Simulation summary

D022 TiAl3 (space group I4/mmm), face: (1 1 2), rich: Al by r2SCAN → γ_(112) (most stable termination, Al-rich limit) 1.20 J m⁻², work function Φ of the lowest-energy (112) surface termination at the Al-rich limit 4.07 eV